Simulation summary

Task: estimate the PET-OMat-S (machine-learned potential) result for InAsS₃Se in #1.
Answer: K_0 12 GPa